Computed values

crystal, space group, case, method, result
Sr2Ir2InSi, P4mm, "neutral Sr vacancy (9-fold site), 24-atom cell", rev-vdW-DF2, "near-Fermi-level density of states (DOS, window half-width ≈ 0.4 eV) 0.403 states/eV per atom"
WNb₂ZrN₄, "P3m1, no. 156", "substitutional tantalum impurity at the niobium site (site 1 of 2), 1-in-8 replacement", GGA-PBEsol, "near-Fermi-level density of states (DOS, window half-width ≈ 0.4 eV) 0.314 states/eV per atom"
B₄N₃P, "Amm2, no. 38", "neutral phosphorus monovacancy, 64-site supercell", DD-r2SCANH, theoretical maximum bandgap in the neighbourhood of the Fermi energy 1.466 eV; theoretical HOMO-LUMO energy gap ΔEHL 1.466 eV; M_tot per cell 1 Bohr magnetons; largest local magnetic moment (spin contribution) 0.169 Bohr magnetons
La2RhAs2, P63/mmc, "(11-20) surface, 8.5 Å film", r²SCAN, surface energy 1.16 J/m2